Sr4FeCuZn2Ge4 (space group P3m1, no. 156)
functional: r²SCAN
E_form: -0.49 eV per atom

RuIrTeO6 (space group P21, no. 4)
functional: r2SCAN+rVV10
atomic volume: 11.8 Å³ per atom

TaNbPd (space group P4/nmm)
functional: r²SCAN
elastic shear modulus: 62 GPa
Young modulus: 169 GPa

MoCrB4 (space group P3m1, no. 156)
functional: r²SCAN
magnetization M: 0.01 μB/atom